H$_2$O on Cl-precovered Ir(111) (7.8 Cl/nm²), 1.03 nm² cell / RPBE//rev-vdW-DF2 (remark: the same calculation in rev-vdW-DF2 missed its lab check on clean surfaces; the layer rearranges into a higher form than its reference, and a lower one may exist; the search may have missed a lower arrangement of the layer) / adsorption energy (negative if bound): -0.20 eV / change in adsorption energy from the clean surface (positive if weaker): -0.12 eV